{"compound": "AlCuLuBaO5", "space_group": "#99", "method": "r²SCAN", "heat of formation [eV per atom]": -2.85}
{"compound": "LaCoSi2", "space_group": "Cmcm", "method": "GGA-PBEsol", "heat of formation [eV per atom]": -0.80}
{"compound": "InCrTe4", "space_group": "#10", "system": "under uniaxial strain of -3% in the [010] direction", "method": "r²SCAN", "electronic density of states near the Fermi level (within about 0.4 eV) [states/eV per atom]": 0.413, "largest local spin magnetic moment μ_spin [μ_B]": 2.718}
{"compound": "Sn3TiS7Se", "space_group": "#160", "method": "PET-MAD-S 1.6 (machine-learned potential)", "elastic stiffness coefficient c44 [GPa]": 26.93, "Poisson's ratio νH in the Hill approximation": 0.253, "polycrystalline longitudinal sound velocity [km s⁻¹]": 4.442, "transverse elastic wave velocity in the polycrystal [km s⁻¹]": 2.554, "ΘD (elastic) [K]": 295.7}
{"compound": "AlCuZr", "space_group": "#74", "system": "under uniaxial strain of +1.5% in the [010] direction", "method": "PET-OMAD-S (machine-learned potential)", "E_strain [meV atom⁻¹]": 1.894, "uniaxial tensile stress (negative in compression) [GPa]": 2.545}
{"compound": "Ba2VO3H", "space_group": "Immm", "system": "at 12 GPa", "method": "GGA-PBEsol", "remark": "doubtful: it relaxed to a cell whose proportions differ from the given one's by over 8%", "calculated band gap [eV]": 0.10}
{"compound": "Cd4PbTe5", "space_group": "#160", "method": "SevenNet-l3i5+D3(BJ) (machine-learned potential)", "volume per atom [Å³/atom]": 36.8}
{"compound": "Mg2TaN3", "space_group": "C2/c", "system": "-0.75% uniaxial strain along [010]", "method": "HSE", "electron effective mass m* [m0]": 0.57}